DFT results

Formula; Space group; System; Method; μn (directional avg., T = 300 K) [cm² V⁻¹ s⁻¹]; μn (∥ strain plane, avg., 300 K) [cm² V⁻¹ s⁻¹]; μe,⊥(300 K) along the strain-plane normal [cm² V⁻¹ s⁻¹]; μh (300 K, directional average) [cm² V⁻¹ s⁻¹]; Mean mobility of holes parallel to the strained plane at 300 K [cm² V⁻¹ s⁻¹]; p-type carrier mobility at 300 K, perpendicular to the plane of applied strain [cm² V⁻¹ s⁻¹]
rhombohedral MgZrN₂; R-3m, rhombohedral; (0001) in-plane biaxial strain of +2%; PBEsol on HSE06 bands with spin–orbit coupling; 240.2; 241.7; 237.2; 47.01; 28.00; 85.02